Simulation summary

PBEsol gives Ag3Hg (Pm-3m, No. 221) a lattice constant a of 4.132 Å, a density of 12.34 g/cm³ and a mean distance to the nearest neighbour of 2.922 Å. Measurements on Ag3Hg (luanheite, hexagonal) find a density of 12.5 g/cm³. PBEsol predicts that Te8V5 (C2/m, No. 12) has a lattice constant a of 12.21 Å, a lattice constant b of 7.690 Å, a lattice constant c of 8.824 Å, a density of 6.989 g/cm³, a mean distance to the nearest neighbour of 2.658 Å and a β of the conventional cell of 133.0 °.